{"formula": "SiSn", "sg": "R3m", "xc": "DFT-PBEsol", "remark": "doubtful", "density of electronic states g(E) within roughly 0.2 eV on either side of the Fermi level [states/eV per atom]": 0.108}
{"formula": "Mn3FeSi4", "sg": "R3", "case": "+2% uniaxial strain along [0001]", "xc": "SCAN", "density of electronic states g(E) within roughly 0.2 eV on either side of the Fermi level [states/eV per atom]": 0.347, "spin polarisation near the Fermi level [%]": -63.38, "largest single-site spin moment (m_max) [Bohr magnetons]": 2.077}